Simulation summary

[r2SCAN-D4//ωB97X-D3(BJ)] gas-phase dissociative ionization e⁻ + SnCl3(NEt2) → SnCl2(NEt2) + Cl⁺ + 2 e⁻ (remark: not checked against measurements): thermodynamic threshold energy at 0 K = 16.17 eV
[PBE0-D3(BJ)//ωB97X-D3(BJ)] gas-phase ion-pair formation e⁻ + SnMe3(Me-amd) → SnMe2(Me-amd)⁺ + CH3⁻ + e⁻, Me-amd: N,N'-dimethylacetamidinato (remark: not checked against measurements): thermodynamic threshold energy at 0 K = 7.62 eV
[PBE0-D3(BJ)//ωB97X-D3(BJ)] the gas-phase dissociative ionization e⁻ + GaMe2I → GaMe2 + I⁺ + 2 e⁻ (remark: not checked against measurements): thermodynamic threshold energy at 0 K = 13.80 eV
[B2GP-PLYP-D3(BJ)//ωB97X-D3(BJ)] gas-phase ion-pair formation e⁻ + SnCl4(py) → SnCl3(py)⁺ + Cl⁻ + e⁻, py: pyridine (remark: not checked against measurements): thermodynamic threshold energy at 0 K = 6.20 eV
[ωB97M-V//ωB97X-D3(BJ)] the gas-phase ion-pair formation e⁻ + GeCl3(OEt) → GeCl3⁻ + OEt⁺ (rearranged) + e⁻ (remark: not checked against measurements): thermodynamic threshold energy at 0 K = 5.98 eV
[CCSD(T)//ωB97X-D3(BJ)] electron-induced loss of a singly charged fluorine cation from gas-phase AlFBr leaving neutral AlBr and 2 free electrons (remark: not checked against measurements): thermodynamic threshold energy at 0 K = 21.98 eV
[r2SCAN-D4//ωB97X-D3(BJ)] the gas-phase dissociative ionization e⁻ + ReOCl2 → ReOCl + Cl⁺ + 2 e⁻ (remark: not checked against measurements): thermodynamic threshold energy at 0 K = 17.45 eV
[CCSD(T)//ωB97X-D3(BJ)] electron-impact fragmentation of SF2 gas into the cation SF⁺ and the atomic anion F⁻ (remark: not checked against measurements): thermodynamic threshold energy at 0 K = 10.57 eV